Task: estimate the PBEsol ΔSCF on r2SCAN+rVV10 geometries result for a surface Co atom (bonded to 9 Co, and to C of the adsorbate; 0.1 Å above the adsorbate-free surface's top heavy atom; one of 3 alike) beside the adsorbed product of the step GaMe3 → GaMe2* + Me* on Co(0001) (clean surface) (coverage 1.19 × 10¹⁴ cm⁻²) (remark: its lab check passed, but had no case like this; its calibration, in a metal, may not carry over; the product may have lower forms; about the mean of a spin-split line).
Answer: core-level Co 2p3/2 binding energy (from the Fermi level, calibrated to one measured line) 778.20 eV